Simulation summary

rutile tin dioxide, Si at the Sn position (Si_Sn), charge +1, spin 1/2, about C2v symmetry, nucleus: Sn with 6 O at 2.05 to 2.12 Å, 3.64 Å from the atom with the most spin, mean of 2 alike
functional: r²SCAN on HSE06 geometries
remark: the isotropic part lacks core polarization
isotropic ¹¹⁹Sn hyperfine coupling constant A_iso: 28.8 MHz
axial component b of the tin-119 hyperfine tensor (A∥ = A_iso + 2b): -0.52 MHz

adsorbed MoCl5 on clean TiN(100), molecularly adsorbed at 0.86 per nm²
functional: r²SCAN+rVV10
surface deformation energy: 1.16 eV
energy cost of distorting the adsorbate from its free geometry to its adsorbed geometry: 2.03 eV
interaction term of the adsorption energy, with adsorbate and surface in their deformed geometries: -9.76 eV
nonlocal correlation contribution to the adsorption energy (dispersion): -0.75 eV
ΔZPVE upon adsorption: 0.04 eV
highest harmonic vibrational frequency of the adsorbate: 359 1/cm

gaseous LuMe3, name: trimethyllutetium
functional: ωB97M-V//ωB97X-D3(BJ)
energy change of the cation on relaxation from the neutral geometry: -0.67 eV
ΔE_relax (anion, neutral geometry → anion geometry): -0.14 eV

4H-silicon carbide, F at the C position neighboring a F interstitial (F_C–F_i), 4H polytype, charge +1, spin 1/2, on the quasi-cubic site of C, about C1 symmetry, nucleus: Si with 1 F at 1.76 Å and 3 C at 1.83 to 1.85 Å, 3.64 Å from the atom with the most spin
functional: PBEsol on HSE06 geometries
remark: probably depends on the cell's size
Voronoi spin population of the atom: 0.080 electrons

CdI2-type hafnium disulfide, P interstitial (P_i)
functional: r²SCAN+rVV10 with HSE06 band edges
remark: a lower state may be missing; a further charge may be stable
lowest stable charge state: -1 e

amorphous In-Ga-Zn-O (In:Ga:Zn = 2:1:1), H atom (of a hydroxyl; nearest O at 0.991 and 1.77 Å; its O has Zn at 1.92 Å (which has 4 O), In at 2.28 Å (6 O), In at 2.33 Å (5 O)) at interstitial H (charge -1; as a hydroxyl; nearest metals Zn at 2.4 Å, Zn at 2.5 Å, In at 2.6 Å, In at 2.8 Å and In at 3.0 Å)
functional: HSE06 on r²SCAN geometries
remark: such values missed their lab check, which had only other elements; a learned potential made the glass; metals trap two of the electrons, and in HSE06 such forms are almost never as stable as charge +1
²H quadrupole coupling constant C_Q: 0.217 MHz
quadrupolar asymmetry parameter η_Q: 0.04

polar orthorhombic hafnium oxide (space group Pca21), Al at the Hf position neighboring a H interstitial (Al_Hf–H_i), most favourable atomic arrangement for each defect charge
functional: r2SCAN
remark: not checked against measurements
algebraically smallest eigenvalue of P_ij, the elastic dipole tensor, in the 0 charge state (positive if the crystal expands): -8.9 eV
P_2 (q = 0), elastic dipole tensor eigenvalue with P_1 ≤ P_2 ≤ P_3 (positive for expansion): -3.3 eV
highest principal component of the elastic dipole tensor, P_max (charge state 0, positive for expansion of the host): 7.6 eV

the gas-phase reaction BMe2(Me-amd) → BMe(Me-amd) + Me, Me-amd: N,N'-dimethylacetamidinato
functional: a collision-limit estimate on CCSD(T)//PBE0-D3(BJ)
remark: not checked against measurements
upper bound on log10(k∞/s⁻¹) at 200 °C: -18.3
upper bound on log10(k∞/s⁻¹) at 300 °C: -11.8
upper bound on log10(k∞/s⁻¹) at 400 °C: -7.3

Si(100)-(2×1) with two Cl atoms per dimer, one at each end, C atom (in C4H8O; bonded to 3 H and C) of reacted butanal (inserted into a surface Si-Si bond), coverage = 0.85/nm2
functional: PBEsol ΔSCF on r²SCAN+rVV10 geometries
remark: not checked against measurements; other products may be lower
core-level C 1s binding-energy shift (relative to C bonded to 3 H and C in gaseous butanal): -0.89 eV

gaseous SeH(iPr), name: hydrido(isopropyl)selenium
functional: PBE0-D3(BJ)//ωB97X-D3(BJ)
first vertical ionization energy: 8.62 eV

intermediate in the aqueous cleavage of the Si-O bond of Si(OSiH3)(OH)2-OSiH3 (a cluster model of SiO2) by HO2⁻ (keeping its O-O bond), 3 further explicit waters, etchant at 1 mol/L, associative path; at this point: adduct
functional: ωB97M-V/SMD//B3LYP-D4
bond order (Wiberg) of the Si–O linkage to the departing fragment: 0.56
partial charge on the central Si from IAO population analysis: 1.85 e
net atomic charge of the leaving O from IAO population analysis: -1.03 e

oxygen-deficient antipolar Pbca ZrO2 with cation fractions of 6.25% La and 6.25% Ga compensated by vacancies at 3.12% of the oxygen positions, fully relaxed Zr28La2Ga2O62 supercell, one special quasi-random structure
functional: r²SCAN+rVV10
remark: not checked against measurements; the polar phase is strongly distorted
ΔE relative to the polar Pca2_1 phase: 0.0 meV per formula unit

reaction Ru(C2H5)Cp(CO)2(g) + 8 O2(g) → Ru(s) + 9 CO2(g) + 5 H2(g)
functional: rev-vdW-DF2
remark: this method missed its lab check, putting depositions too far uphill
electronic energy change of the reaction, ΔE: -32.15 eV
Δ_rG at 200 °C, p_i = 1 bar for every gas: -35.33 eV
Δ_rG at 300 °C, p_i = 1 bar for every gas: -35.85 eV
Δ_rG at 400 °C, p_i = 1 bar for every gas: -36.39 eV

ruthenium aluminide (space group Pm-3m), vacancy-mediated migration of Fe, Ru-site substitutional–vacancy pair, vacancy also on the Ru site
functional: PBEsol on r²SCAN geometries
remark: the same calculation in r2SCAN missed its lab check; an upper bound
extrinsic diffusion activation energy (fixed vacancy concentration): 2.30 eV

silicon-rich hydrogenated amorphous silicon nitride (SiN:H) with 13% H (modelled as Si52N56H16), reaction Si-H + HF → Si-F + H2 of one molecule with one Si-H bond, at one 1.48 Å bond picked as typical, with the attacked Si bonded to 1 H and 3 N, and the leaving H to 1 Si
functional: r²SCAN+rVV10
remark: the glass is a bond-switching model
zero-point energy correction to the pre-reaction complex energy (relative to the free gas and the empty glass): 0.07 eV
zero-point vibrational energy (ZPVE) correction to the saddle-point energy relative to the free molecule and the gas-free glass: -0.04 eV
vibrational zero-point term in the reaction energy (starting from the free molecule and the gas-free glass, ending with the by-product as free gas): -0.14 eV

O vacancy holding two H in amorphous In-Ga-Zn oxide (In:Ga:Zn = 1:1:2), average over sites
functional: DD-PBE0
remark: a learned potential made the glass; not checked against measurements
(+2/0) thermodynamic transition level below the conduction band edge: 0.06 eV
E_c − E(+2/0), both charge states taken after any downhill hop: 0.14 eV